When TaNbW2 in P2/m, no. 10 (-3% [100] uniaxial strain) is calculated with DFT-PBE, the electronic DOS in a window of about ±0.2 eV centered on the Fermi energy is 0.654 states/eV per atom. We ran WC on D022 TaAl3 in I4/mmm and found that its electronic DOS in a window of about ±0.2 eV centered on the Fermi energy is 0.165 states/eV per atom and its Fermi-surface average of v_F is 3.448 10⁵ m/s. We ran SCAN on AlBSb2 in R3m and found that its electronic DOS in a window of about ±0.2 eV centered on the Fermi energy is 0.025 states/eV per atom. We ran DFT (r2SCAN) on Ir2NiGe2Si in P3m1 and found that its electronic DOS in a window of about ±0.2 eV centered on the Fermi energy is 0.520 states/eV per atom.